DFT results

We ran r2SCAN+rVV10 on K3Hg2PaSe6 (C2/m, #12) and found that its band center ε_5f − E_VBM of occupied Pa states is -0.87 eV, its Se 4p PDOS per atom integrated over occupied states is 4.8 and its band center ε_4p − E_VBM of occupied Se states is -1.54 eV.

We ran r2SCAN meta-GGA on Na3Li2AlSi2O8 (Cmce, #64) and found that its avg. Bader vol. (Na) is 8.4 Å^3, its avg. Bader vol. (Li) is 3.2 Å^3, its avg. Bader vol. (Al) is 3.5 Å^3, its avg. Bader vol. (Si) is 2.8 Å^3 and its avg. Bader vol. (O) is 17.7 Å^3.

We ran HSE06 hybrid DFT on Ba3MgRu2O9 (P63/mmc, #194) and found that its calculated minimum vertical gap between the valence and conduction bands is 2.68 eV.

We ran r2SCAN+rVV10 on CdBr2 (P63mc) and found that its stiffness coefficient c11 is 52.5 GPa, its stiffness coefficient c12 is 20.6 GPa, its stiffness coefficient c13 is 10.4 GPa, its stiffness coefficient c33 is 23.8 GPa and its stiffness coefficient c44 is 6.2 GPa.